Calculated properties

Hf6NiSb2 [P-62m], r2SCAN structure; r²SCAN + Boltzmann transport with a constant mean free path (remark: this method missed its lab check; so anisotropic that a polycrystal's value can lie far from the mean); ordinary Hall coefficient R0 at 295 K in a weak field parallel to a (negative for electron-like carriers): -0.862 ×10⁻¹⁰ m³/C; 295 K low-field ordinary Hall coefficient (B along c, electrons negative, holes positive): 68.0 ×10⁻¹⁰ m³/C; directional mean of the ordinary Hall coefficient for ωcτ ≪ 1 at 295 K (RH < 0 for electrons): 22.1 ×10⁻¹⁰ m³/C
amorphous In2O3, H atom (neighbours In at 1.88 Å (which has 4 O), In at 2.17 Å (5 O); nearest O at 2.81 and 2.81 Å) at an O vacancy holding one H (charge +1; as H on metal; the missing O was bonded to 4 In; nearest metals In at 2.2 Å, In at 2.2 Å, In at 2.4 Å, In at 2.6 Å and In at 3.6 Å); LAK on r²SCAN geometries (remark: such values missed their lab check, which had only other elements; a learned potential made the glass; includes a lasting rearrangement of the glass); C_Q(²H): 0.044 MHz; quadrupole asymmetry parameter η: 0.37
SiH₂Cl₂* on Co/Si-terminated CoSi₂(110); rev-vdW-DF2 (remark: some starts fell apart, so it may be short-lived); change in zero-point vibrational energy (ZPVE) upon adsorption: 0.01 eV; net Bader charge of the adsorbate: -0.01 e; adsorption-induced work function shift Δφ for a surface area of 1.21 nm² per adsorbate: -0.18 eV; highest unscaled harmonic adsorbate frequency ω_max: 2229 cm⁻¹
an SnS-type monolayer of SnTe, at +2% biaxial strain, relaxed from a polar start; HSE06 on r²SCAN+rVV10 geometries (remark: not checked against measurements); calculated band gap: 1.3 eV
isolated slab with 4 metal-atom layers built from bulk Fm-3m HfO₂ in the (100) orientation, before adsorption; one-shot HSE06 on r²SCAN+rVV10 orbitals and geometries (remark: not checked against measurements; the film left that phase as it relaxed, and what it became depends on the search); surface excess energy per unit area relative to the parent crystal, averaged over both sides: 0.996 J/m2; energy with respect to the bulk monoclinic (P21/c) phase: 632.8 meV per cation
SiN adsorbate on NiSi₂(111), Si-terminated; rev-vdW-DF2; net Bader charge of the adsorbate: -0.95 e; adsorption-induced work function shift Δφ for a surface area of 1.15 nm² per adsorbate: 0.02 eV; highest unscaled harmonic adsorbate frequency ω_max: 996 cm⁻¹
perovskite SrTiO3 with 1 Ga for Ti and 1 interstitial H in 4 formula units, lowest arrangement found, stress-free, space group Pm, pseudocubic axes a ≤ b ≤ c; r²SCAN+rVV10 (remark: not checked against measurements); unit-cell edge length a: 3.869 Å; b-axis length: 3.928 Å; c: 3.942 Å; unit-cell volume per formula unit (V/Z): 59.91 Å^3; average cation–anion–cation bond angle between linked octahedra: 170.6 °; max(abs(α − 90°), abs(β − 90°), abs(γ − 90°)): 0.1 °
OH-terminated amorphous SiO₂ (4.1 OH nm⁻²), reaction Ru(acac)2(CO)2 → Ru(acac)2(CO)* + CO (Ru(acac)2(CO)2 = bis(acetylacetonato)dicarbonylruthenium) at a full inhibitor layer of acetic acid (bound by AcOH + OH* → C2H3O2* + H2O; 3.4 per nm²), slab cell with a surface area of 1.45 nm²; optB88-vdW//r²SCAN+rVV10 (remark: not checked against measurements; an unconfirmed saddle; crowded by its periodic images; one patch of a glass that a learned potential made; the slab has a lower form); ETS − EIS, with the adsorbed state as initial state (IS): 2.16 eV